Computed values

With r2SCAN+rVV10, we obtain for tetragonal Ba2 Hf1 S4 [I4/mmm] a V/N of 27.2 Å³/atom.
With DFT-r2SCAN, we obtain for Ba2MoO4 [I4/mmm] a V/N of 15.7 Å³/atom.
Calculations on rhombohedral Pr2 S1 Te1 [R3m] with r2SCAN+rVV10 yield an E_form of -2.03 eV per atom.
With Boltzmann equation in r2SCAN+U, we obtain for spinel cadmium ferrite a proportion of κ_lat due to intermode phonon tunnelling at 300 K (Boltzmann transport, r²SCAN+U) of 5.87 % and a r2SCAN+U BTE mode-averaged phonon linewidth normalized by frequency at 300 K of 2.42 %.
With r2SCAN+rVV10, we obtain for tetragonal Li1 Se1 Tl1 [P4/nmm] a bulk modulus K of 29 GPa.
With DFT-r2SCAN, we obtain for cubic ruthenium [Fm-3m] a crystal density of 12.38 g/cm³, a decomposition energy (negative if stable) of 124 meV/atom, a cohesive energy of 6.17 eV per atom and a total DOS at the Fermi energy of 1.05 per eV per atom. Experiment gives Ru (P63/mmc) a cohesive energy of 6.75 eV per atom (atomisation enthalpy at 298 K). Experiment gives Ru (hcp, P63/mmc) a density of 12.3 g/cm³ (300 K).
With r2SCAN with independent particles and HSE06's gap, at 1550 nm, we obtain for CuAlTe2 [I-42d] (gap: HSE06, wavelength: 1550, thickness: 500) a real part of the refractive index at 1550 nm (provided the direct gap exceeds the photon energy) of 2.847 and a birefringence at 1550 nm (if below the direct band gap) of 0.014.
Calculations on orthorhombic Mo1 Nb1 Ta2 Te8 [Imm2] with vdW-DF3-opt2 yield a V/N of 25.9 Å³/atom.
With Boltzmann equation in r2SCAN, we obtain for orthorhombic Ga1 Gd1 Mg1 O4 [Pnma] (temperature: 300) a mean relative spectral width of the phonon modes at 300 K from Boltzmann transport theory at the r²SCAN level of 2.39 % and a fraction of the phonon thermal conductivity carried by interband tunneling at 300 K (r2SCAN BTE) of 10.44 %.
Calculations on tetragonal Cd3 Mn1 Te4 [I-42m] (temperature: 300, mass of: Mn, mass: 112.4) with Boltzmann equation in r2SCAN, with Mn's mass set to 112.4 (remark: without scattering by spins) yield a r2SCAN lattice thermal conductivity κ_lat in the b direction at 300 K from the Boltzmann transport equation with one element's mass altered of 5.37 W/m·K and a c-axis lattice thermal conductivity at 300 K from the Boltzmann transport equation in r2SCAN with the atomic mass of one element altered of 5.15 W/m·K.
With r2SCAN+DMFT at 600 K with a fixed double counting, paramagnetic, with an assumed rate for phonons, we obtain for orthorhombic Er3 Fe4 Ge4 [Immm] a dc resistivity ρ at T = 600 K (DMFT) of 203 uOhm cm.
With DFT-r2SCAN, we obtain for the (221) face of cubic Mg1 O1 Sc3 [Pm-3m] a specific surface energy of 1.40 J m⁻².
With DFT-HSE06, we obtain for monoclinic Sb1 Se2 [C2/m] a calculated E_gap of 1.19 eV.
Calculations on monoclinic Nb1 O4 Ta1 [P2_1] with DFT-HSE06 yield a V/N of 11.6 Å³/atom.
Calculations on cadmium cobaltite spinel with DFT-r2SCAN yield a BTE-calculated LTC along the a axis at 300 K using r2SCAN of 20.42 W/m·K, a κph(300 K) parallel to b from the Peierls–Boltzmann equation at the r²SCAN level of 20.42 W/m·K, a κph ∥ c (300 K, BTE, r2SCAN) of 20.42 W/m·K, a phonon mean free path at which the normalized cumulative κL reaches 0.5 (BTE with r2SCAN, T = 300 K) of 60.8 nm, an isotropic average of the lattice thermal conductivity tensor at 300 K without isotopic disorder (phonon Boltzmann equation, r2SCAN meta-GGA) of 20.82 W/m·K and a 4ph scattering rate Γ_4ph normalised by the total rate for heat-carrying modes at 300 K (BTE with r2SCAN force constants) of 2.8 %.
With DFT-r2SCAN, we obtain for rhombohedral Al1 Bi1 Cd1 Te1 [R3m] a crystal density of 5.90 g/cm³, a decomposition energy (negative if stable) of 2 meV/atom and a cohesive energy of 2.59 eV per atom.
Calculations on trigonal Bi2 Mg2 Yb1 [P-3m1] (temperature: 300, mass of: Yb, mass: 40.0) with Boltzmann equation in r2SCAN, with Yb's mass set to 40 (remark: without scattering by electrons) yield an average lattice thermal conductivity at 300 K (BTE, r2SCAN) with the atomic mass of one element changed of 4.94 W/m·K, a largest eigenvalue of κ_lat (r2SCAN, phonon BTE, T = 300 K, one element's mass altered) of 5.25 W/m·K, a r2SCAN BTE phonon thermal conductivity κph in the direction of poorest heat conduction at 300 K, with one element assigned a different mass of 4.78 W/m·K, a κ_lat anisotropy ratio (max/min) at 300 K from the r2SCAN phonon BTE with mass substitution on a single element of 1.10, a mean phonon thermal conductivity of the isotopically pure crystal at 300 K from the Boltzmann transport equation in r2SCAN, with the mass of one element altered of 4.97 W/m·K and a r2SCAN phonon thermal conductivity in the a direction at 300 K from Boltzmann transport theory with one element's mass artificially altered of 4.78 W/m·K.
Calculations on tetragonal Te4 Tl1 Y5 [I4/m] with DFT-r2SCAN yield an E_form of -1.38 eV per atom.
Calculations on Cu3Au-type NiPt3 with DFT-r2SCAN yield a calculated E_gap of 0.00 eV.
Calculations on Y2InSn3 [Cmmm] with r2SCAN, from the Fermi surface yield a ⟨ħω_p⟩ of 5.08 eV.
With DFT-HSE06, we obtain for orthorhombic Ag1 Cd2 In1 Se4 [Pmn2_1] a calculated E_gap of 1.29 eV.
Calculations on rhombohedral O13 Ti8 [R-3] with DFT-HSE06 yield a calculated direct band gap of 1.68 eV, a crystal density of 3.93 g/cm³ and a decomposition energy (negative if stable) of 38 meV/atom.
Calculations on Y3Ni2Cu9 [Immm] with DFT-r2SCAN yield a bulk modulus K of 114 GPa.
With DFT-r2SCAN, we obtain for the (110) surface of Pr2Rh2Cu [Cmce] a specific surface energy of 1.28 J m⁻².
Calculations on jadeite (NaAlSi2O6) [C2/c] with DFT-r2SCAN (remark: without LO-TO splitting) yield a maximum zone-center phonon frequency (no LO-TO splitting) of 1085 cm-1.
Calculations on AgAl3As2Se2 [P-4m2] with an optimally tuned hybrid (PBE-based) yield a tuned short-range exact-exchange admixture of 36.0 % and a spread of the Wannier function used for tuning of 2.35 Å².
With r2SCAN+rVV10, we obtain for the (010) face of monoclinic pentavanadium octasulfide [C2/m] a specific surface energy of 0.88 J m⁻².
Calculations on La3Cu4As4O2 [I4/mmm] with DFT-r2SCAN yield a V/N of 18.1 Å³/atom.
With r2SCAN+rVV10, we obtain for orthorhombic Au2 Ba1 Se4 Si1 [C222_1] an E_form of -0.85 eV per atom.
Calculations on defect chalcopyrite cadmium gallium selenide [I-4] with r2SCAN+rVV10 yield a BTE-calculated LTC along the a axis at 300 K using r2SCAN of 4.49 W/m·K, a κph(300 K) parallel to b from the Peierls–Boltzmann equation at the r²SCAN level of 4.49 W/m·K, a κph ∥ c (300 K, BTE, r2SCAN) of 5.33 W/m·K, a phonon mean free path at which the normalized cumulative κL reaches 0.5 (BTE with r2SCAN, T = 300 K) of 86.5 nm, an isotropic average of the lattice thermal conductivity tensor at 300 K without isotopic disorder (phonon Boltzmann equation, r2SCAN meta-GGA) of 4.87 W/m·K and a 4ph scattering rate Γ_4ph normalised by the total rate for heat-carrying modes at 300 K (BTE with r2SCAN force constants) of 9.9 %.
With DFT-r2SCAN, we obtain for the (001) face of anti-Ruddlesden–Popper Ca4Bi2O a specific surface energy of 0.42 J m⁻².
With DFT-r2SCAN, we obtain for the (211) face of tetragonal Au2 In1 Y2 [P4/mbm] a specific surface energy of 1.11 J m⁻².